Calculated properties

Calculations on the (100) surface of Y2Pt2Bi (space group P4/mbm) (11.8 Å film) with AM05 yield a near-Fermi-level density of states (DOS, window half-width ≈ 0.2 eV) of 0.438 states/eV per atom. Calculations on the (010) surface of Au5Zn2Al2 (space group C2/m) (8.7 Å film) with GGA-PBEsol yield a near-Fermi-level density of states (DOS, window half-width ≈ 0.2 eV) of 0.332 states/eV per atom. With HSE, we obtain for CaCu4Zn2 (space group No. 139) a near-Fermi-level density of states (DOS, window half-width ≈ 0.2 eV) of 0.288 states/eV per atom. With r2SCAN+SOC, we obtain for Ta3Ag2(110) (space group No. 139) (7.1 Å slab) a near-Fermi-level density of states (DOS, window half-width ≈ 0.2 eV) of 0.658 states/eV per atom. Calculations on YAlC(110) (space group No. 63) (9.7 Å slab) with r²SCAN yield a near-Fermi-level density of states (DOS, window half-width ≈ 0.2 eV) of 0.491 states/eV per atom. With HISS, we obtain for NbW4Mo(010) (space group No. 35) (13.4 Å slab) a near-Fermi-level density of states (DOS, window half-width ≈ 0.2 eV) of 0.457 states/eV per atom. With r²SCAN, we obtain for the (100) surface of Sr2GdO4 (space group Pbam) (15.3 Å film) a near-Fermi-level density of states (DOS, window half-width ≈ 0.2 eV) of 0.440 states/eV per atom, a spin polarization near the Fermi level of 100 % and a largest local magnetic moment (spin contribution) of 6.790 Bohr magnetons. With GGA-PBEsol, we obtain for Zr3NbN3(001) (space group No. 63) (9.2 Å slab) a near-Fermi-level density of states (DOS, window half-width ≈ 0.2 eV) of 0.539 states/eV per atom. With r2SCAN+SOC, we obtain for BaMgAu(101) (space group No. 129) (11.9 Å slab) a near-Fermi-level density of states (DOS, window half-width ≈ 0.2 eV) of 0.731 states/eV per atom. With GGA-PBEsol, we obtain for the (101) surface of Ti2Fe (space group I4/mmm) (8.4 Å film) a near-Fermi-level density of states (DOS, window half-width ≈ 0.2 eV) of 0.926 states/eV per atom. Calculations on RuPt5(101) (space group No. 123) (8.0 Å slab) with r2SCAN+SOC yield a near-Fermi-level density of states (DOS, window half-width ≈ 0.2 eV) of 1.401 states/eV per atom. Calculations on Mg2LaSnGe(100) (space group No. 107) (13.2 Å slab) with DFT-LDA yield a near-Fermi-level density of states (DOS, window half-width ≈ 0.2 eV) of 0.622 states/eV per atom. Calculations on Pd2Au3Sn2(010) (space group No. 12) (8.7 Å slab) with r²SCAN (remark: doubtful) yield a near-Fermi-level density of states (DOS, window half-width ≈ 0.2 eV) of 0.357 states/eV per atom. Calculations on BaYZn2Ge2(11-20) (space group No. 164) (4.2 Å slab) with HSE yield a near-Fermi-level density of states (DOS, window half-width ≈ 0.2 eV) of 0.638 states/eV per atom. Calculations on BaFe2H6 (space group No. 191) with GGA-PBEsol yield a near-Fermi-level density of states (DOS, window half-width ≈ 0.2 eV) of 0.237 states/eV per atom, a spin polarization near the Fermi level of -47.28 %, a VRH shear modulus G of 37.72 GPa, a VRH Young's modulus of 95.23 GPa, a C11 of 136.4 GPa and a C12 of 54.76 GPa. Calculations on Sc2W2C3(001) (space group No. 12) (5.2 Å slab) with HSE12 yield a near-Fermi-level density of states (DOS, window half-width ≈ 0.2 eV) of 0.223 states/eV per atom.